| formula | space group | case | functional | remark | result |
|---|---|---|---|---|---|
| RuAl2 | I4/mmm | ε_[100] = -1%, uniaxial | PBEsol | - | energy relative to the unstrained structure 1.108 meV per atom; σ (uniaxial, tension positive) -2.550 GPa |
| WMoTe4 | - | sheet, biaxial strain ε∥ = -2% | Stillinger-Weber (force field) | without LO-TO splitting | highest optical phonon frequency at Γ 315 1/cm |
| Li6NBr3 | C2/m | - | MS2 | doubtful: it includes the strain energy of another functional's geometry | formation energy from the elements -1.15 eV atom⁻¹ |
| Hg2Cd2O3Se | P4/mmm | - | MACE-MPA-0 (machine-learned potential) | without LO-TO splitting | highest optical phonon frequency at Γ 512 1/cm |
| SnGeSe2 | Pmn21 | - | HSE06@PBE | - | theoretical smallest valence-to-conduction band gap at the same k-point 1.258 eV |
| 2H-SiGe | - | - | GFN1-xTB (tight binding) | - | mean atomic volume 23.2 Å³ per atom |
| ScInN2 | R-3m | - | r2SCAN | - | theoretical smallest valence-to-conduction band gap at the same k-point 1.923 eV |
| La2ScLuO6 | Pm | -1% uniaxial strain along [001] | PBE | - | maximum first-shell bond length around scandium 2.050 Å; mean ε_trans 0.320 % |